When ordered Sr0.5Ca0.5NdCo2 (Pm) is calculated with r²SCAN, the E_form is 0.05 eV/atom.
When Sc2WO5 (P42/m) is calculated with r²SCAN, the E_form is -3.10 eV/atom.